First-principles data

With r²SCAN, we obtain for an O atom (bonded to 4 In; 3.16 Å from the defect) at an O vacancy with one H 3.7 Å away (charge -1; as H on metal; the missing O was bonded to 1 In and 2 Zn; the metals nearest to the vacant site are Zn at 1.7 Å, In at 1.8 Å, Zn at 1.8 Å, Zn at 3.0 Å and In at 3.4 Å) in amorphous In-Zn oxide (In:Zn = 2:1) (remark: such values missed their lab check; a learned potential made the glass; it may ionize in a larger cell; metals trap two of the electrons, and in HSE06 such forms are almost never as stable as charge +1) a quadrupole coupling C_Q of ¹⁷O of 2.30 MHz and a field-gradient asymmetry η of 0.21.
Calculations on an O atom (bonded to 4 In at 2.11 to 2.26 Å) in amorphous indium gallium oxide with an atomic In:Ga ratio of 2:1 (quenched, defect-free, sample ID 8) with LAK on r2SCAN geometries (remark: such values missed their lab check; a learned potential made the glass) yield a quadrupole coupling C_Q of ¹⁷O of -2.30 MHz.
Calculations on an O atom (bonded to 1 In, 1 Ga and 1 Zn at 1.82 to 2.12 Å) in amorphous In-Ga-Zn oxide (In:Ga:Zn = 1:4:1) (defect-free, quenched sample 5) with r2SCAN with semicore states (remark: such values missed their lab check; a learned potential made the glass) yield a quadrupole coupling C_Q of ¹⁷O of 5.33 MHz.
With r²SCAN, we obtain for an O atom (bonded to 3 Ga; 2.95 Å from the defect) at an O vacancy with one H 4.1 Å away (charge -1; as H on metal; the missing O was bonded to 2 Ga and 1 Zn; the metals nearest to the vacant site are Zn at 1.3 Å, Ga at 1.4 Å, Ga at 2.5 Å, Ga at 3.3 Å and Ga at 3.7 Å) in amorphous Ga-Zn oxide (Ga:Zn = 2:1) (remark: such values missed their lab check; a learned potential made the glass; metals trap two of the electrons; includes a lasting rearrangement of the glass) a quadrupole coupling C_Q of ¹⁷O of 4.83 MHz and a field-gradient asymmetry η of 0.72.
With HSE06 on r2SCAN geometries, we obtain for an O atom (bonded to 1 In, 1 Ga and 1 Zn; 2.77 Å from the defect) at an O vacancy (charge +2; the missing O was bonded to 1 In and 2 Ga; nearest metals Ga at 2.0 Å, In at 2.6 Å, Zn at 2.8 Å, Ga at 2.8 Å and Ga at 3.2 Å) in InGaZnO4 (amorphous, low density, 5.24 g/cm³) (remark: such values missed their lab check; a learned potential made the glass; includes a lasting rearrangement of the glass) a quadrupole coupling C_Q of ¹⁷O of 5.41 MHz.
Calculations on an O atom (bonded to 2 Ga and 1 Zn; 3.61 Å from the defect) at interstitial H (charge -1; as a hydroxyl; nearest metals Ga at 2.4 Å, Ga at 2.5 Å, Ga at 2.9 Å, Ga at 3.0 Å and Ga at 3.2 Å) in amorphous gallium zinc oxide with an atomic Ga:Zn ratio of 5:1 with HSE06 on r2SCAN geometries (remark: such values missed their lab check; a learned potential made the glass; metals trap two of the electrons; includes a lasting rearrangement of the glass) yield a quadrupole coupling C_Q of ¹⁷O of 4.78 MHz.
Calculations on an O atom (bonded to 1 In and 2 Zn; 2.90 Å from the defect) at an O vacancy (charge +2; the missing O was bonded to 3 In and 1 Zn; nearest metals Zn at 2.1 Å, In at 2.2 Å, In at 2.4 Å, In at 2.6 Å and In at 3.5 Å) in amorphous In-Ga-Zn-O (In:Ga:Zn = 2:1:3) with LAK on r2SCAN geometries (remark: such values missed their lab check; a learned potential made the glass; includes a lasting rearrangement of the glass) yield a quadrupole coupling C_Q of ¹⁷O of 4.92 MHz.
Calculations on an O atom (bonded to 2 In and 2 Ga; to 1 In and 2 Ga without the defect; 2.23 Å from the defect) at an O vacancy (charge +2; the missing O was bonded to 3 Ga; nearest metals Ga at 2.0 Å, Ga at 2.1 Å, Ga at 2.2 Å, In at 3.2 Å and Ga at 3.7 Å) in amorphous indium gallium oxide with an atomic In:Ga ratio of 1:2 with r²SCAN (remark: such values missed their lab check; a learned potential made the glass; includes a lasting rearrangement of the glass) yield a quadrupole coupling C_Q of ¹⁷O of -3.77 MHz and a field-gradient asymmetry η of 0.56.
With r2SCAN with semicore states, we obtain for an O atom (bonded to 4 In at 2.08 to 2.25 Å) in amorphous indium gallium oxide with an atomic In:Ga ratio of 3:1 (quenched, defect-free, sample ID 6) (remark: such values missed their lab check; a learned potential made the glass) a quadrupole coupling C_Q of ¹⁷O of -1.99 MHz.
Calculations on an O atom (neighbours Ga at 1.92 Å (which has 4 O), Ga at 1.93 Å (4 O), Zn at 1.94 Å (3 O); 2.93 Å from the defect) at an O vacancy holding one H (charge +1; as H on metal; the missing O was bonded to 1 Ga and 3 Zn; nearest metals Ga at 1.9 Å, Zn at 2.0 Å, Zn at 2.5 Å, Zn at 2.6 Å and Zn at 3.5 Å) in amorphous gallium zinc oxide with an atomic Ga:Zn ratio of 1:2 with LAK on r2SCAN geometries (remark: such values missed their lab check; a learned potential made the glass) yield a quadrupole coupling C_Q of ¹⁷O of 3.65 MHz and a field-gradient asymmetry η of 0.51.
Calculations on an O atom (bonded to 2 Ga and 1 Zn; 2.99 Å from the defect) at an O vacancy with one H 2.2 Å away (charge -1; as H on metal; the missing O was bonded to 1 Ga and 3 Zn; the metals nearest to the vacant site are Ga at 1.5 Å, Zn at 1.7 Å, Zn at 1.8 Å, Zn at 2.0 Å and Ga at 3.3 Å) in amorphous gallium zinc oxide with an atomic Ga:Zn ratio of 1:1 with LAK on r2SCAN geometries (remark: such values missed their lab check; a learned potential made the glass; metals trap two of the electrons) yield a quadrupole coupling C_Q of ¹⁷O of 3.99 MHz.
With r2SCAN with semicore states, we obtain for an O atom (bonded to 3 In and 1 Ga at 2.00 to 2.36 Å) in amorphous In-Ga-Zn-O (In:Ga:Zn = 10:1:1) (quenched, defect-free, sample ID 6) (remark: such values missed their lab check; a learned potential made the glass) a quadrupole coupling C_Q of ¹⁷O of 1.65 MHz.
Calculations on an O atom (bonded to 3 In; 2.73 Å from the defect) at interstitial H (charge -1; as H on metal; nearest metals Ga at 1.5 Å, Ga at 2.5 Å, Ga at 2.7 Å, In at 2.9 Å and In at 3.2 Å) in amorphous In-Ga-Zn-O (In:Ga:Zn = 2:3:1) with r²SCAN (remark: such values missed their lab check; a learned potential made the glass; usually not the lowest form at this charge) yield a quadrupole coupling C_Q of ¹⁷O of 6.06 MHz and a field-gradient asymmetry η of 0.32.
With HSE06 on r2SCAN geometries, we obtain for an O atom (bonded to 2 In and 1 Ga; 3.29 Å from the defect) at interstitial H (charge -1; as a hydroxyl; nearest metals In at 2.6 Å, Zn at 2.8 Å, In at 2.8 Å, In at 2.9 Å and In at 3.0 Å) in amorphous In-Ga-Zn oxide (In:Ga:Zn = 3:1:1) (remark: such values missed their lab check; a learned potential made the glass; it may ionize in a larger cell; metals trap two of the electrons, and in HSE06 such forms are almost never as stable as charge +1; includes a lasting rearrangement of the glass) a quadrupole coupling C_Q of ¹⁷O of 5.57 MHz.
Calculations on an O atom (bonded to 2 In and 1 Zn; to 2 In and 2 Zn without the defect; 2.44 Å from the defect) at an O vacancy (charge +2; the missing O was bonded to 2 In and 2 Zn; nearest metals Zn at 1.9 Å, In at 1.9 Å, Zn at 2.0 Å, In at 2.5 Å and Zn at 3.0 Å) in amorphous In-Zn oxide (In:Zn = 1:2) with HSE06 on r2SCAN geometries (remark: such values missed their lab check; a learned potential made the glass) yield a quadrupole coupling C_Q of ¹⁷O of 4.27 MHz.
With LAK on r2SCAN geometries, we obtain for an O atom (bonded to 3 Ga at 1.82 to 1.93 Å) in amorphous indium gallium oxide with an atomic In:Ga ratio of 1:5 (quenched, defect-free, sample ID 6) (remark: such values missed their lab check; a learned potential made the glass) a quadrupole coupling C_Q of ¹⁷O of 5.86 MHz.
With LAK on r2SCAN geometries, we obtain for an O atom (bonded to 4 Zn; 2.88 Å from the defect) at an O vacancy holding two H (charge +2; as one H on metal and a hydroxyl; the missing O was bonded to 4 Zn; nearest metals Zn at 1.7 Å, Zn at 2.0 Å, Zn at 2.2 Å, Zn at 2.6 Å and In at 3.1 Å) in amorphous In-Zn oxide (In:Zn = 1:5) (remark: such values missed their lab check; a learned potential made the glass; includes a lasting rearrangement of the glass) a quadrupole coupling C_Q of ¹⁷O of 3.68 MHz.
With LAK on r2SCAN geometries, we obtain for an O atom (bonded to 1 Ga and 2 Zn at 1.80 to 1.95 Å) in amorphous In-Ga-Zn oxide (In:Ga:Zn = 3:2:1) (defect-free, quenched sample 6) (remark: such values missed their lab check; a learned potential made the glass; the sign means little, as η is near 1) a quadrupole coupling C_Q of ¹⁷O of -3.94 MHz.
With r2SCAN with semicore states, we obtain for an O atom (bonded to 3 In and 1 Ga at 1.89 to 2.62 Å) in amorphous In-Ga-Zn-O (In:Ga:Zn = 2:1:1) (quenched, defect-free, sample ID 8) (remark: such values missed their lab check; a learned potential made the glass; the sign means little, as η is near 1) a quadrupole coupling C_Q of ¹⁷O of -3.91 MHz.
Calculations on an O atom (bonded to 4 In; 3.87 Å from the defect) at interstitial H (charge +1; as a hydroxyl; nearest metals Zn at 2.4 Å, In at 2.6 Å, In at 2.7 Å, In at 3.0 Å and In at 3.1 Å) in amorphous In-Zn oxide (In:Zn = 5:1) with HSE06 on r2SCAN geometries (remark: such values missed their lab check; a learned potential made the glass) yield a quadrupole coupling C_Q of ¹⁷O of 3.15 MHz.
With r²SCAN, we obtain for an O atom (bonded to 2 In and 1 Ga; 2.78 Å from the defect) at an O vacancy (charge 0; the missing O was bonded to 3 In and 1 Ga; nearest metals Ga at 1.6 Å, In at 2.1 Å, In at 2.3 Å, In at 2.6 Å and In at 3.2 Å) in amorphous In-Ga oxide (In:Ga = 1:1) (remark: such values missed their lab check; a learned potential made the glass) a quadrupole coupling C_Q of ¹⁷O of 5.47 MHz and a field-gradient asymmetry η of 0.52.
With LAK on r2SCAN geometries, we obtain for an O atom (bonded to 2 In and 1 Ga; 3.18 Å from the defect) at an O vacancy with one H 3.2 Å away (charge -1; as H on metal; the missing O was bonded to 1 In, 1 Ga and 1 Zn; the metals nearest to the vacant site are In at 1.7 Å, In at 2.0 Å, In at 2.3 Å, Zn at 2.3 Å and Zn at 3.7 Å) in amorphous In-Ga-Zn-O (In:Ga:Zn = 5:1:6) (remark: such values missed their lab check; a learned potential made the glass; the structure isn't a minimum in HSE06; metals trap two of the electrons, and in HSE06 such forms are almost never as stable as charge +1) a quadrupole coupling C_Q of ¹⁷O of 3.46 MHz.